DFT results

| crystal | space group | case | method | electronic density of states near the Fermi level (within about 0.2 eV) [states/eV per atom] | energy relative to the unstrained structure [meV atom⁻¹] | avg. in-plane stress (+ = tension) [GPa] |
|---|---|---|---|---|---|---|
| Ti5Ru3 | P4/mmm | (100) biaxial strain, ε = +0.8% | r²SCAN | 0.691 | 2.405 | 3.169 |